crystal & space group & case & theory & elastic Debye temperature [K] \\
\hline
Ca3SO6 & R-3, #148 & at the lattice parameters of Ca3SeO6 & GGA-PBEsol & 538.0 \\